Calculated properties

ordered Ta₀.₅Nb₀.₅Ru₃ [P4/mmm] | PBEsol | density of states N(E) averaged over approximately EF ± 0.2 eV 1.135 states/eV per atom | arithmetic mean of the Voigt and Reuss shear moduli 142.8 GPa | polycrystalline Young's modulus (Hill) 369.7 GPa | single-crystal elastic constant C11 425.7 GPa | single-crystal elastic constant C12 237.3 GPa | single-crystal elastic constant C13 237.6 GPa
ZrRu3B [Pm-3m] | r2SCAN | density of states N(E) averaged over approximately EF ± 0.2 eV 0.441 states/eV per atom
Hf₃Zn₂In [P4/mmm] | HSE06 | density of states N(E) averaged over approximately EF ± 0.2 eV 0.628 states/eV per atom
Y2N [I41/amd] | rev-vdW-DF2 | density of states N(E) averaged over approximately EF ± 0.2 eV 0.969 states/eV per atom
NbTaW₂Si₂ [Fmm2] | r2SCAN | density of states N(E) averaged over approximately EF ± 0.2 eV 0.699 states/eV per atom | direction-averaged ωp 4.305 eV | direction-averaged ρλ 11.50 10⁻¹⁶ Ω m²
TaPt₂Ag [I4/mmm], in the unit cell of HfPt₂Ag | BEEF-vdW | density of states N(E) averaged over approximately EF ± 0.2 eV 0.614 states/eV per atom | average Fermi velocity 2.436 10⁵ m/s | direction-averaged ωp 2.694 eV | Drude ħω_p (ab-plane component) 2.734 eV | Drude ħω_p (c-axis component) 2.612 eV | direction-averaged ρλ 24.36 10⁻¹⁶ Ω m²
CaRhSn₃ [I4mm] | PBEsol | density of states N(E) averaged over approximately EF ± 0.2 eV 0.383 states/eV per atom | arithmetic mean of the Voigt and Reuss shear moduli 15.37 GPa | polycrystalline Young's modulus (Hill) 43.10 GPa | single-crystal elastic constant C11 101.0 GPa | single-crystal elastic constant C12 47.34 GPa | single-crystal elastic constant C13 65.56 GPa
Mn₂B [I4/mcm] | LDA | density of states N(E) averaged over approximately EF ± 0.2 eV 0.790 states/eV per atom
PtCdAgZn [P4mm] | HSE06 (remark: doubtful: it relaxed to a cell whose proportions differ from the given one's by over 8%) | density of states N(E) averaged over approximately EF ± 0.2 eV 0.259 states/eV per atom | average Fermi velocity 10.55 10⁵ m/s
Nb₇Mo [P4/mmm] | LDA | density of states N(E) averaged over approximately EF ± 0.2 eV 1.251 states/eV per atom
Hf2Al [P63/mmc], on the lattice of Nb2Al | AM05 | density of states N(E) averaged over approximately EF ± 0.2 eV 0.784 states/eV per atom
Pd₃Sn [Pmmn], in the unit cell of Cu₃Sn | PBEsol | density of states N(E) averaged over approximately EF ± 0.2 eV 0.324 states/eV per atom
Hf2TiSe6 [R-3], -3% biaxial strain in the (0001) plane | optB88-vdW | density of states N(E) averaged over approximately EF ± 0.2 eV 0.147 states/eV per atom
LaPt₃Al₂ [P6/mmm], sheared by +2.25% between the [0001] and [112̄0] axes | PBEsol | density of states N(E) averaged over approximately EF ± 0.2 eV 0.325 states/eV per atom | energy relative to the unstrained structure 1.978 meV/atom | shear stress 1.583 GPa
ZrSi₂CGe₂ [Imm2], under biaxial strain of +3% in the (100) plane, other dimensions fixed | v2-sregTM | density of states N(E) averaged over approximately EF ± 0.2 eV 0.305 states/eV per atom
In3Te4 [R-3m], -1.5% uniaxial strain along [1-100] | r²SCAN+D3(BJ) | density of states N(E) averaged over approximately EF ± 0.2 eV 0.201 states/eV per atom | energy relative to the unstrained structure 1.241 meV/atom | uniaxial tensile stress (negative in compression) -0.926 GPa